First-principles data

Formula & Symmetry & Case & Method & Remark & Result \\
\hline
aqueous cleavage of the Si-O bond of Si(OH)3-OSiH3 (a cluster model of SiO2) by water (helped by NH4⁺) & - & extra explicit waters: 3, etchant: 1 M, mechanism: associative, path: alternative to the lowest found & LC-ωPBE-D3(BJ)/SMD//B3LYP-D4 & this method missed its lab check & ΔG‡(25 °C, largest rise from reactants or any earlier minimum) 84.4 kJ/mol \\
freestanding (100)-oriented antipolar Pbca ZrO$_2$ thin film with a thickness of 6 cation layers & - & planes indexed using lattice constants 10.1, 5.3, 5.1 Å, after adsorption of 3 H$_2$O on each face of the 27 Å² cell & LDA on r²SCAN+rVV10 geometries & not checked against measurements; some molecules are loosely bound and turn easily; sensitive to the arrangement of H & magnitude of the vacuum potential step across the slab 0.01 eV \\
the gas-phase dissociative electron attachment e⁻ + SiF2Cl2 → SiFCl2 + F⁻ & - & - & B2GP-PLYP-D3(BJ)//ωB97X-D3(BJ) & not checked against measurements & thermodynamic threshold energy at 0 K 3.33 eV \\
gaseous SnCl2I & - & name: dichloroiodotin & ωB97X-D3(BJ) & - & center-to-ligand Sn-Cl separation 2.321 Å; d(Sn–I) 2.643 Å; angle between two Sn–Cl bonds 105 °; angle between the Sn–Cl and Sn–I bonds 109 ° \\
cubic STO & #221 & S atom occupying an O lattice site & HSE & the host's gap is unsure & charge-state transition level (0/+4) referenced to the VBM 1.63 eV; charge-state transition level (0/+4) under the CBM 1.70 eV \\
gaseous hexafluoroacetylacetone (enol) (Hhfac) & - & O atom (bonded to C; accepting an H bond from O), free molecule & r²SCAN+rVV10 & - & oxygen–carbon bond length 1.23 Å; H···A contact length of the accepted hydrogen bond (D = O) 1.60 Å \\
metathesis reaction TiCl$_4$ + Si$_2$H$_6$ → TiHCl$_3$ + SiH$_3$SiH$_2$Cl in the gas phase & - & - & ωB97X-D3(BJ) & - & length of the newly formed Ti–H bond in the first product 1.65 Å; BO_Mayer(Ti–H) of the new bond in product 1 0.97; charge on Ti in the first product from Hirshfeld population analysis 0.44 e; length of the new silicon–chlorine bond in the second reaction product 2.06 Å; Mayer's bond order for the new silicon-chlorine bond in the second-listed product 1.11; Hirshfeld net atomic charge on the silicon atom at the site of reaction in the second product 0.25 e \\
nickel monoaluminide (NiAl) & #221 & Al monovacancy & RPBE + dilute-defect thermodynamics & the same calculation in r2SCAN missed its lab check on diffusion in compounds & effective defect formation energy E$_f$,eff from the local Arrhenius slope of concentration at 300 °C, stoichiometric compound 1.54 eV; effective formation energy at 300 °C with 0.2 at.% excess Al 2.16 eV; effective formation energy at 300 °C with 0.2 at.% excess Ni 1.24 eV \\